Computed values

[HSE06] AuCu2Zn in P4/mmm, Li_Zn defect, 1-in-8 replacement: electronic DOS in a window of about ±0.4 eV centered on the Fermi energy = 0.237 states/eV per atom